PbHgSe2 (P-6m2), at 0.5 GPa
functional: optB88-vdW
calculated band-gap energy: 0.00 eV

cubic PbCsBr₃ (#221), -2% biaxial strain parallel to (111)
functional: SCAN
E(ε) − E(0): 2.307 meV/atom
average in-plane normal stress (+ tensile, − compressive): -0.433 GPa

tetragonal Ni₂Au (#139), FM state
functional: PBE
magnetization M: 0.36 μB/atom

rhombohedral Al₄NiPt₃ (#146), -1.5% [112̄0] uniaxial strain
functional: PET-OMat-S (machine-learned potential)
E(ε) − E(0): 2.071 meV/atom
uniaxial stress (tension positive): -3.139 GPa

rhombohedral VBGe₂ (#160)
functional: PBE
density of states within about 0.2 eV of the Fermi energy: 0.423 states/eV per atom
average vF: 5.158 10⁵ m/s

MgGeO₃ ilmenite
functional: rigid-ion Morse (force field)
lowest Γ-point phonon frequency excluding acoustic modes (imaginary reported as negative): 201.8 cm^-1

WTeO6 (P4/mmm)
functional: PBEsol
theoretical density: 6.211 g/cc
mean nearest-neighbor separation: 1.893 Å
a-axis lattice constant: 3.793 Å
cell parameter along the c axis: 7.572 Å
mean distance between the tellurium site and the 6 closest atoms: 1.897 Å

tetragonal GaLaSrO₄ (#107)
functional: PET-MAD-S 1.6 (machine-learned potential)
cell volume per atom: 13.3 Å³/atom

trigonal Zn₂SSe (#156)
functional: PET-OMAD-S (machine-learned potential)
enthalpy of formation: -0.74 eV atom⁻¹

tetragonal Sc₂O₂Te (#139)
functional: PBEsol
remark: without LO-TO splitting
highest-frequency Γ mode without LO–TO splitting: 558 cm^-1

rhombohedral ScSbSe₂Te (#160)
functional: LDA
elastic tensor component C33: 70.19 GPa
elastic tensor component C44: 27.15 GPa
ν (Hill average): 0.243

trigonal Co₈W₂NbTi (#156), +1.5% biaxial strain parallel to (112̄0)
functional: PBEsol
magnetization M: 0.16 μB/atom